Formula & System & Theory & Remark & Barrier along the proposed path, relative to the separately adsorbed reactants [eV] \\
\hline
MoO$_2$I$_2$* + Zn* → MoO$_2$I* + ZnI* on Mo(110) predosed to 14.3 Zn per nm² & 1.12 nm² of surface per periodic cell & optB88-vdW//rev-vdW-DF2 & the same calculation in rev-vdW-DF2 missed its lab check on clean surfaces' barriers; an adsorbed state may be short-lived; it may split as it lands; no saddle, as the path falls straight to the products & 0.01 \\
Al(CH$_3$)$_2$Cl_ads + CuI_ads → Al(CH$_3$)$_2$ClI_ads + Cu_ads on mixed Al/Cu-terminated η2-CuAl(001) (b < c < a) & - & RPBE//rev-vdW-DF2 & no saddle was found on the path; further bonds break past the saddle & 1.04 \\